- VMoSi in Ima2: PBEsol calculated band gap 0.00 eV
- CaAgYZn in P4mm, #99: PET-OMat-S (machine-learned potential) formation energy -0.33 eV/atom
- TiPtAg in P4/nmm: PET-MAD-S 1.6 (machine-learned potential) elastic constant C44 65.25 GPa, Poisson's ratio (Hill average) 0.354
- CaY$_2$SnO$_6$ in R3, #146: HSE06 calculated band gap 5.28 eV
- CuAuMnGeSe4 in I-4: SCAN (remark: doubtful: it includes the strain energy of another functional's geometry) formation energy -0.32 eV/atom
- FeSi in Pm-3m: LDA volume 9.9 Å³/atom
- scheelite strontium tungsten oxide in I4$_1$/a, #88, +0.75% uniaxial strain along [110]: HISS calculated band gap 6.84 eV
- TaZr$_2$ in Cmmm, #65: HISS+SOC density of states within about 0.2 eV of the Fermi level 1.463 states/eV per atom
- Sc$_2$VZn in P4/mmm, #123: HSE06 (remark: not the ground state; doubtful) density of states within about 0.2 eV of the Fermi level 0.657 states/eV per atom, mean Fermi velocity 3.725 10⁵ m/s
- K$_2$ZrRuO$_6$ in Fm$\bar{3}$m, #225: PBEsol+DMFT calculated band gap 0.00 eV
- Zr$_3$Ga in P6$_3$/mmc, #194: PBEsol formation energy -0.35 eV/atom
- LuAgZn$_2$ in R$\bar{3}$m, #166, on the lattice of LaAgZn2: PBEsol density of states within about 0.2 eV of the Fermi level 0.693 states/eV per atom, mean Fermi velocity 5.643 10⁵ m/s, Drude plasma energy (mean over directions) 5.842 eV, Drude plasma energy (in the basal plane) 6.304 eV, Drude plasma energy (along c) 4.784 eV, resistivity times mean free path, ρλ (mean over directions) 9.906 10⁻¹⁶ Ω m²
- In$_2$Al$_2$PAs$_3$ in P3m1, #156, +2.4% biaxial strain in the (10-10) plane, other dimensions held: HSE06 mean distance to the nearest neighbour 2.509 Å, shortest distance from Al to its first shell of neighbours 2.414 Å, longest distance from Al to its first shell of neighbours 2.547 Å
- HfNb2MoO6 in R3, on the lattice of HfV2MoO6: PET-OMat-S (machine-learned potential) lowest optical phonon at the zone centre (negative if imaginary) 88.48 cm⁻¹
- scheelite LuNbO4 in I41/a: PBEsol (remark: doubtful) mean electron effective mass 2.12 m_e
- ZrRh$_2$ in P6$_3$/mmc, #194: PBEsol volume 15.7 Å³/atom